First-principles data

HSE06+D3 run on SNF3 (space group Pnma, no. 62), at 6 GPa finished: calculated smallest direct gap = 6.455 eV
B3LYP run on Ga2Al2PSb3 (space group P1, no. 1), P1 ordered phase, 42% dissimilar pairs (remark: doubtful: it includes the strain energy of another functional's geometry) finished: energy relative to the ordered C2 structure = 9.492 meV/atom
PET-MAD-S 1.6 (machine-learned potential) run on Zn4Pb3Se3Te4 (space group R3m, no. 160) finished: formation energy = -0.51 eV/atom
rev-vdW-DF2 run on PbAg2C2O6 (space group P-3, no. 147) finished: calculated smallest direct gap = 2.807 eV